crystal, symmetry, system, functional, computed bandgap [eV]
MgGeO₂, P4mm, -, DFT (LDA), 1.45
WMo₃S₈, -, "atomically thin sheet, uniaxial strain of +1.5% parallel to the shortest primitive vector", HSE06@PBE, 2.09